Calculations on SrAg4Bi3MnCr15O56 [P1] with DFT-r2SCAN yield a net magnetic moment μ of 0.00 μB/atom.

With DFT-r2SCAN, we obtain for IrCu [R-3m] an atomic volume of 13.1 Å³ per atom.

Calculations on YPdIn2 [Cmcm] with DFT-r2SCAN yield a bulk modulus K of 90 GPa.

Calculations on KSc4Zr4Nb2C9F2 [R-3m] with r2SCAN+rVV10 yield a formation energy per atom of -1.25 eV per atom.

Calculations on CsK2Nb3O9 [P4mm] with DFT-r2SCAN yield a theoretical direct gap Eg^dir of 2.27 eV.

With DFT-r2SCAN, we obtain for TlSi18As6 [P-31m] a bulk modulus K of 39 GPa.

With DFT-r2SCAN, we obtain for Hf8Si8PS7 [P4mm] a theoretical VBM–CBM gap of 0.00 eV.

With r2SCAN+rVV10, we obtain for CsC5 [Cmmm] a ρ of 4.05 g/cm3, a formation energy with respect to competing phases of 42 meV atom⁻¹, an E_coh per atom of 6.60 eV per atom and a DOS at EF of 0.21 per eV per atom.